compound & space group & functional & remark & energy per atom referenced to the Fmm2 atomic arrangement [meV atom⁻¹] \\
\hline
Cu$_{2}$CdSnS$_{2}$Se$_{2}$ & C2, monoclinic & rMS-RPBEl & doubtful: it includes the strain energy of another functional's geometry & 1.386 \\